Q: What does r²SCAN give for an O atom (bonded to 1 In and 2 Ga; to 1 In and 3 Ga without the defect; 1.51 Å from the defect) at an O vacancy (charge +2; the missing O was bonded to 1 In and 2 Ga; nearest metals Ga at 1.8 Å, Ga at 2.3 Å, In at 2.5 Å, In at 3.1 Å and In at 3.4 Å) in amorphous In-Ga oxide (In:Ga = 1:1) (remark: such values missed their lab check; a learned potential made the glass)?
A: The nuclear quadrupole coupling constant C_Q of ¹⁷O is 3.96 MHz and the EFG tensor asymmetry is 0.77.

Task: estimate the binary-encounter-Bethe (BEB) theory on G0W0 levels//ωB97X-D3(BJ) result for gaseous InMe2(nPr) (name: dimethyl(propyl)indium) (remark: not checked against measurements).
Answer: total electron ionization cross section at 10 eV 0.345 Å², total electron ionization cross section at 12 eV 1.03 Å², total electron ionization cross section at 15 eV 3.28 Å², total electron ionization cross section at 20 eV 7.93 Å², total electron ionization cross section at 30 eV 14.5 Å² and total electron ionization cross section at 50 eV 19.6 Å²

Q: What does PBE0-D3(BJ)//ωB97X-D3(BJ) give for the gas-phase protolysis SiH2ClNH2 + NH3 → SiH2(NH2)2 + HCl?
A: The heat of reaction ΔH at 298 K is 46.8 kJ/mol.

Task: estimate the r²SCAN result for an In atom (with a share of the trapped electrons; neighbours O at 2.12, 2.19, 2.26, 2.36 and 2.52 Å; nearest metal In at 3.26 Å; 2.86 Å from the defect) at interstitial H (charge -1; as a hydroxyl; nearest metals In at 2.5 Å, In at 2.7 Å, In at 2.9 Å, In at 2.9 Å and In at 3.1 Å) in amorphous In2O3 (remark: a learned potential made the glass; the structure isn't a minimum in HSE06; it may ionize in a larger cell; metals trap two of the electrons, and in HSE06 such forms are almost never as stable as charge +1).
Answer: ns(defect) − ns(no defect) within the same atom's sphere 0.08